| crystal | case | method | remark | result |
|---|---|---|---|---|
| gaseous Co(C2Me2)(CO)(NO) | name: (2-butyne)(carbonyl)(nitrosyl)cobalt | G0W0@ωB97X-D3(BJ)//ωB97X-D3(BJ) | not checked against measurements; spin-contaminated | binding energy of occupied level 25, counted from the highest, with levels of like energy grouped 16.5 eV; binding energy of occupied level 26, counted from the highest, with levels of like energy grouped 17.1 eV; binding energy of occupied level 27, counted from the highest, with levels of like energy grouped 19.0 eV; binding energy of occupied level 28, counted from the highest, with levels of like energy grouped 20.6 eV; binding energy of occupied level 29, counted from the highest, with levels of like energy grouped 22.1 eV; binding energy of occupied level 30, counted from the highest, with levels of like energy grouped 22.2 eV |
| gaseous Zr(CH2Ph)Cl3 | name: (benzyl)trichlorozirconium | G0W0@ωB97X-D3(BJ)//ωB97X-D3(BJ) | not checked against measurements | binding energy of occupied level 25, counted from the highest, with levels of like energy grouped 24.6 eV; binding energy of occupied level 26, counted from the highest, with levels of like energy grouped 24.6 eV; binding energy of occupied level 27, counted from the highest, with levels of like energy grouped 27.2 eV; binding energy of occupied level 28, counted from the highest, with levels of like energy grouped 37.8 eV |
| gaseous GaCl(NEt2) | name: chloro(diethylamido)gallium | G0W0@ωB97X-D3(BJ)//ωB97X-D3(BJ) | not checked against measurements | binding energy of occupied level 25, counted from the highest, with levels of like energy grouped 27.8 eV |
| gaseous Pt(CO)2(thf) | name: dicarbonyl(tetrahydrofuran)platinum | G0W0@ωB97X-D3(BJ)//ωB97X-D3(BJ) | not checked against measurements | binding energy of occupied level 25, counted from the highest, with levels of like energy grouped 34.3 eV |